{"compound": "a-SiO2 (4.1 OH/nm²)", "system": "reaction O-[C4H12NSi]* + Ti(NMe2)4 → O-Ti(NMe2)3* + [C4H12NSi]NMe2 (Ti(NMe2)4 = tetrakis(dimethylamido)titanium) at a full inhibitor layer of bis(dimethylamino)dimethylsilane (bound by SiMe2(NMe2)2 + H* → SiC4H12N* + C2H7N; 2.1 per nm²), less one molecule per cell,, 1.45 nm² slab cell, gas phase at 10 Pa", "method": "transition-state theory on optB88-vdW//r2SCAN+rVV10", "remark": "not checked against measurements; a higher saddle may lie on the way; an unconfirmed saddle; one patch of a glass that a learned potential made; the reference layer relaxed to a lower form; the slab has a lower form; with estimated vibrations", "log10 of the net rate per site in s⁻¹, ignoring competing reactions (150 °C)": -9.7, "log10 of the net rate per site in s⁻¹, ignoring competing reactions (250 °C)": -8.4, "log10 of the net rate per site in s⁻¹, ignoring competing reactions (350 °C)": -7.5}